VMnNaF6 [P4_2nm, no. 102] was studied in HSE06, where its maximum site-projected spin moment equals 4.640 μB.
Within PBE+U, KLiMn3O7 [Fmmm] is found to have a maximum site-projected spin moment of 3.180 μB.
Mn2LiF7 [C2/c, no. 15] was studied in PBE+U, where its maximum site-projected spin moment equals 3.870 μB.
MnAg2GeSe4 [I-42m, no. 121] was studied in PBEsol (remark: not the ground state), where its maximum site-projected spin moment equals 4.148 μB.
VTiO3 [R3c, no. 161] was studied in PBE, where its maximum site-projected spin moment equals 1.809 μB.
MnCd4Se5 [R3m, no. 160] (at 1 GPa) was studied in PBEsol, where its maximum site-projected spin moment equals 4.274 μB.
EuCO3 [R3m] was studied in LAK, where its maximum site-projected spin moment equals 6.498 μB.
Within HSE06, TiFeCu2Se4 [I-42m, no. 121] is found to have a maximum site-projected spin moment of 3.511 μB.